First-principles data

compound, space group, functional, N(E) within ~0.2 eV of EF [states/eV per atom], average vF [10⁵ m/s]
Zr2WAg, P4/mmm, hybrid DFT (HSE06), 0.589, 5.484